Calculated properties

Compound  Symmetry  Functional  Remark  Highest-frequency Γ mode without LO–TO splitting [cm-1]
NbTaV  Imma  GGA-PBEsol  without LO-TO splitting  342